Formula	Space group	Case	Functional	Remark	E_surf [J m-2]
SrFe2O4	P21	(100) surface	r2SCAN+U	-	1.0
Nb4P3	I-43d	(611) surface	r2SCAN meta-GGA	-	1.7
Pb2TiTcO6	C2/m	(101) surface	r2SCAN meta-GGA	-	0.9
RbLiHfTeO6	R3	(11-20) surface	r2SCAN+rVV10	-	1.2
LiBa3RuNb4O15	P-1	(010) surface	r2SCAN meta-GGA	-	0.9
KSiC11NF6	Pm	(010) surface	r2SCAN+rVV10	-	0.5
Li3Be2(PO4)F4	I-4	(100) surface	r2SCAN meta-GGA	-	0.6
Pb2ScRuO6	C2/m	(100) surface	r2SCAN meta-GGA	-	0.9
YRhSb	P63mc	(10-13) surface	r2SCAN meta-GGA	perhaps lowered by a distortion	1.1
FePd2Au	P4/mmm	(212) surface	r2SCAN meta-GGA	-	1.6
MoMnC	P2/m	(110) surface	r2SCAN meta-GGA	-	2.1
Mg3Co2Ru	P-3m1	(11-22) surface	r2SCAN meta-GGA	-	1.2
trilithium phosphate	Pnma	(310) surface	r2SCAN meta-GGA	-	0.6
PbGe2O6	P21212	(102) surface	r2SCAN meta-GGA	-	1.2
A15 Nb3Ga	-	(310) surface	r2SCAN meta-GGA	-	2.2
BaSn2	P-3m1	(01-11) surface	r2SCAN meta-GGA	-	0.5
Th3AuAsSe	Imm2	(103) surface	r2SCAN+rVV10	-	1.1
praseodymium trihydride	Pnnm	(501) surface	r2SCAN meta-GGA	-	0.7
Mn2IF3	C2	(201) surface	r2SCAN+U	-	0.2
triclinic Mn4Al11	-	(110) surface	r2SCAN meta-GGA	-	1.5
SrCa3Pb2Sn2Po6Te2	Fmmm	(001) surface	r2SCAN meta-GGA	-	0.3
CsMn4AsS3	Cmcm	(010) surface	r2SCAN meta-GGA	-	0.1
Ni2Pd3	I4/mmm	(103) surface	r2SCAN meta-GGA	-	1.7
Ba3Sn4Ge2	P3m1	(11-20) surface	r2SCAN meta-GGA	-	0.6